Computed values

We ran r²SCAN on the (110) surface of LaAgPb2 (space group P4/mmm) and found that its surface formation energy is 0.73 J m-2.

When a (110) slab of PtZnGe (space group No. 216) is calculated with r²SCAN+rVV10, the surface formation energy is 1.29 J m-2.

We ran r²SCAN on a (110) slab of Ca3Fe2Te2O12 (space group No. 142) (remark: may be polar) and found that its surface formation energy is 1.21 J m-2.

We ran r²SCAN on a (001) slab of Ba12Cu10Zr11O39 (space group No. 111) and found that its surface formation energy is 1.17 J m-2.

When the (102) surface of La2Pt5B2 (space group P4/mmm) is calculated with DFT-LDA, the surface formation energy is 1.37 J m-2.

We ran r²SCAN on the (0001) surface of CdTa3S6 (space group P6322) and found that its surface formation energy is 0.44 J m-2.

Experiment gives ZnTe (F-43m) a surface energy of 0.56 J/m² ((110) face, fracture energy, fracture experiments). When the (11-20) surface of wurtzite ZnTe (space group P63mc) is calculated with r²SCAN, the surface formation energy is 0.27 J m-2.

When the (001) surface of Sb2Si2O7 (space group C2/m) is calculated with r²SCAN, the surface formation energy is 0.14 J m-2.